CI3⁻ formation by gas-phase elimination of atomic I from CI4⁻ by ωB97M-V//ωB97X-D3(BJ) (remark: not checked against measurements) → E_diss at 0 K 1.24 eV
breakup of the free negative ion AgCl(PH3)⁻ into Ag(PH3) and Cl⁻ fragments by ωB97M-V//ωB97X-D3(BJ) (remark: not checked against measurements) → E_diss at 0 K 1.10 eV
gas-phase dissociation Te(SiMe3)Cl⁻ → TeCl + SiMe3⁻ by ωB97M-V//ωB97X-D3(BJ) (remark: not checked against measurements) → E_diss at 0 K 3.72 eV
unimolecular gas-phase decomposition of the rearranged MnBr3 monocation to MnBr2⁺ + Br by ωB97M-V//ωB97X-D3(BJ) (remark: not checked against measurements; spin-contaminated) → E_diss at 0 K 1.90 eV
gas-phase dissociation SeH(OiPr)⁻ → SeH⁻ + OiPr by ωB97M-V//ωB97X-D3(BJ) (remark: not checked against measurements) → E_diss at 0 K 0.68 eV
SiF2Cl⁺ formation from gaseous SiHF2Cl⁺ by neutral loss of H by ωB97M-V//ωB97X-D3(BJ) (remark: not checked against measurements) → E_diss at 0 K 0.45 eV
gas-phase dissociation SnH2(PMe3)⁻ (in loosely held pieces) → SnH2⁻ + PMe3 by ωB97M-V//ωB97X-D3(BJ) (remark: not checked against measurements) → E_diss at 0 K 0.28 eV
the gas-phase dissociation GaCl(PH3)⁺ → Ga(PH3) + Cl⁺ by ωB97M-V//ωB97X-D3(BJ) (remark: not checked against measurements) → E_diss at 0 K 9.35 eV
the gas-phase dissociation Se(OEt)⁻ → Se⁻ + OEt by ωB97M-V//ωB97X-D3(BJ) (remark: not checked against measurements; a structure keeps a stray imaginary mode) → E_diss at 0 K 2.16 eV
the gas-phase dissociation RuCpMe⁺ → RuCp + CH3⁺ by ωB97M-V//ωB97X-D3(BJ) (remark: not checked against measurements) → E_diss at 0 K 5.71 eV
gas-phase dissociation P(NMe2)3⁺ → P(NMe2)2⁺ + NMe2 by ωB97M-V//ωB97X-D3(BJ) (remark: not checked against measurements) → E_diss at 0 K 1.60 eV
gas-phase dissociation GaMeCl⁻ → GaCl + CH3⁻ by ωB97M-V//ωB97X-D3(BJ) (remark: not checked against measurements) → E_diss at 0 K 2.66 eV
the gas-phase dissociation CF2BrI⁺ → CFBrI⁺ + F by ωB97M-V//ωB97X-D3(BJ) (remark: not checked against measurements) → E_diss at 0 K 2.70 eV
gas-phase dissociation AsCl2(NHMe)⁺ → AsCl(NHMe)⁺ + Cl by ωB97M-V//ωB97X-D3(BJ) (remark: not checked against measurements; the ion is at best metastable) → E_diss at 0 K 1.43 eV
gas-phase dissociation Ta(NtBu)(OH)3⁻ → Ta(OH)3⁻ + NtBu by ωB97M-V//ωB97X-D3(BJ) (remark: not checked against measurements; the ion is at best metastable) → E_diss at 0 K 5.53 eV
gas-phase dissociation GaMe3(OH2)⁻ (in loosely held pieces) → GaMe2(OH2)⁻ (as loosely held pieces) + CH3 by ωB97M-V//ωB97X-D3(BJ) (remark: not checked against measurements; the ion is at best metastable; a dipole-bound anion wouldn't show in this basis) → E_diss at 0 K 1.96 eV
the gas-phase dissociation CF2I⁺ → CFI + F⁺ by ωB97M-V//ωB97X-D3(BJ) (remark: not checked against measurements) → E_diss at 0 K 13.56 eV
Ir(CO)2⁺ formation from gaseous IrCl(CO)2⁺ by neutral loss of Cl by ωB97M-V//ωB97X-D3(BJ) (remark: not checked against measurements; a ground state's spin is unsure) → E_diss at 0 K 3.00 eV
I⁺ loss from the rearranged gas-phase TaI5⁺ ion to give TaI4 by ωB97M-V//ωB97X-D3(BJ) (remark: not checked against measurements; includes a large, rough spin-orbit shift) → E_diss at 0 K 3.74 eV
gas-phase dissociation CF3CF2CH3⁻ (much stretched) → CH3CFCF3 + F⁻, parent molecule: 1,1,1,2,2-pentafluoropropane by ωB97M-V//ωB97X-D3(BJ) (remark: not checked against measurements; the ion is at best metastable) → E_diss at 0 K 0.85 eV
the gas-phase dissociation SiMe2(OH)⁺ → SiMe2⁺ + OH by ωB97M-V//ωB97X-D3(BJ) (remark: not checked against measurements) → E_diss at 0 K 5.90 eV
gas-phase fragmentation of the InH3(AsH3)⁻ anion to InH3⁻ and neutral AsH3 by ωB97M-V//ωB97X-D3(BJ) (remark: not checked against measurements) → E_diss at 0 K 0.05 eV
the gas-phase dissociation AlMe2(PH3)⁺ → AlMe2 + PH3⁺ by ωB97M-V//ωB97X-D3(BJ) (remark: not checked against measurements) → E_diss at 0 K 5.07 eV
gas-phase dissociation Et2S⁺ → CH3CH2SCH2CH2⁺ (rearranged) + H, parent molecule: diethyl sulfide by ωB97M-V//ωB97X-D3(BJ) (remark: not checked against measurements) → E_diss at 0 K 2.01 eV
SbO2⁺ formation from gaseous SbO2F⁺ by neutral loss of F by ωB97M-V//ωB97X-D3(BJ) (remark: not checked against measurements; unsure, as CCSD(T) disagrees; a ground state's spin is unsure) → E_diss at 0 K 2.13 eV
FeI(CO)⁻ formation by gas-phase elimination of atomic I from FeI2(CO)⁻ by ωB97M-V//ωB97X-D3(BJ) (remark: not checked against measurements; spin-contaminated) → E_diss at 0 K 3.51 eV
gas-phase dissociation MoCp(OH)⁺ → Mo(OH)⁺ + Cp by ωB97M-V//ωB97X-D3(BJ) (remark: not checked against measurements) → E_diss at 0 K 5.31 eV
the gas-phase dissociation GaMe(NH2)2⁻ → Ga(NH2)2⁻ + CH3 by ωB97M-V//ωB97X-D3(BJ) (remark: not checked against measurements; the ion is at best metastable) → E_diss at 0 K 1.52 eV
loss of Br⁺ from gas-phase InBr3⁺ leaving neutral InBr2 by ωB97M-V//ωB97X-D3(BJ) (remark: not checked against measurements) → E_diss at 0 K 4.63 eV
unimolecular gas-phase decomposition of the rearranged TaH2F3 monocation to TaHF3⁺ + H by ωB97M-V//ωB97X-D3(BJ) (remark: not checked against measurements) → E_diss at 0 K 1.46 eV
the gas-phase dissociation Ga(acac)2⁻ (rearranged) → Ga(acac)⁻ + acac, acac: acetylacetonato by ωB97M-V//ωB97X-D3(BJ) (remark: not checked against measurements) → E_diss at 0 K 3.58 eV
the gas-phase dissociation NFCl⁻ (in loosely held pieces) → NF⁻ + Cl by ωB97M-V//ωB97X-D3(BJ) (remark: not checked against measurements; a ground state's spin is unsure) → E_diss at 0 K 3.45 eV